With DD-PBE0 on HSE06 geometries, we obtain for P on Si's site next to a vacancy of Si in 4H-SiC in P63mc (4H polytype, charge -1, spin 1, on the hexagonal site of Si and the quasi-cubic site of Si, about Cs symmetry, nucleus: C with 3 Si at 1.82 Å, 3.32 Å from the atom with the most spin) an A_iso(¹³C) of 57.5 MHz, an axial component b of the carbon-13 hyperfine tensor (A∥ = a + 2b) of 18.9 MHz and a ∫(ρ↑ − ρ↓) dV over the atom's Voronoi cell of 0.433 electrons. Calculations on a defect pair of a carbon substitutional on oxygen and a hydrogen interstitial defect in alpha-Al2O3 (charge 0, spin 1/2, about C1 symmetry, nucleus: C with 1 H at 1.09 Å and 4 Al at 1.96 to 2.08 Å, part of the defect and with the most spin) with DFT-HSE06 yield an A_iso(¹³C) of 49.5 MHz, an axial component b of the carbon-13 hyperfine tensor (A∥ = a + 2b) of 67.4 MHz, a ∫(ρ↑ − ρ↓) dV over the atom's Voronoi cell of 0.656 electrons, a s contribution to the site's PAW-sphere spin magnetisation of 0.020 electrons and a net p-electron spin within the atom's projector augmented-wave sphere of 0.373 electrons. Calculations on a defect pair of a carbon substitutional on silicon and a carbon substitutional on silicon in β-Si3N4 (charge -1, spin 1/2, about C1 symmetry, nucleus: C with 3 N at 1.29 to 1.47 Å, part of the defect, 3.67 Å from the atom with the most spin) with DFT-HSE06 (remark: this charge is never the stable one) yield an A_iso(¹³C) of 3.98 MHz, an axial component b of the carbon-13 hyperfine tensor (A∥ = a + 2b) of 3.26 MHz, a ∫(ρ↑ − ρ↓) dV over the atom's Voronoi cell of 0.027 electrons, a s contribution to the site's PAW-sphere spin magnetisation of 0.001 electrons and a net p-electron spin within the atom's projector augmented-wave sphere of 0.018 electrons. Calculations on B on Si's site next to C on O's site in alpha-quartz SiO2 in P3221 (charge -1, spin 1, about C1 symmetry, nucleus: C with 1 B at 1.59 Å and 1 Si at 1.78 Å, part of the defect and with the most spin) with DFT-HSE06 yield an A_iso(¹³C) of 82.8 MHz, an axial component b of the carbon-13 hyperfine tensor (A∥ = a + 2b) of -36.8 MHz, a ∫(ρ↑ − ρ↓) dV over the atom's Voronoi cell of 1.667 electrons, a s contribution to the site's PAW-sphere spin magnetisation of 0.052 electrons and a net p-electron spin within the atom's projector augmented-wave sphere of 0.795 electrons. Calculations on the boron–vacancy pair in cubic diamond (C) (charge 0, spin 1/2, about Cs symmetry, nucleus: C with 3 C at 1.50 to 1.51 Å, 2.67 Å from the atom with the most spin) with DFT-HSE06 (remark: may be spin-contaminated) yield an A_iso(¹³C) of -55.9 MHz, an axial component b of the carbon-13 hyperfine tensor (A∥ = a + 2b) of -23.7 MHz, a ∫(ρ↑ − ρ↓) dV over the atom's Voronoi cell of -0.235 electrons, a s contribution to the site's PAW-sphere spin magnetisation of -0.012 electrons and a net p-electron spin within the atom's projector augmented-wave sphere of -0.135 electrons. With r2SCAN on HSE06 geometries, we obtain for a defect pair of substitutional carbon and substitutional zinc in c-Si (charge -1, spin 1/2, about Cs symmetry, nucleus: C with 3 Si at 1.93 to 1.94 Å and 1 Zn at 2.12 Å, part of the defect, 3.99 Å from the atom with the most spin) (remark: in a test radical the isotropic part was over 25% off the all-electron value) an A_iso(¹³C) of -0.68 MHz and an axial component b of the carbon-13 hyperfine tensor (A∥ = a + 2b) of 1.26 MHz. Calculations on a carbon substitutional on oxygen in ordered Hf0.5Zr0.5O2 in Pc (polar orthorhombic phase, Hf and Zr in alternate (001) planes, charge +1, spin 1/2, on the O site with 2 Hf and 2 Zr at a mean 2.19 Å, about C1 symmetry, nucleus: C with 1 O at 1.43 Å, 2 Zr at 2.23 to 2.26 Å and 2 Hf at 2.36 to 2.53 Å, part of the defect and with the most spin) with PBEsol on HSE06 geometries (remark: this charge is never the stable one) yield an A_iso(¹³C) of 43.4 MHz, an axial component b of the carbon-13 hyperfine tensor (A∥ = a + 2b) of 55.5 MHz and a ∫(ρ↑ − ρ↓) dV over the atom's Voronoi cell of 0.581 electrons.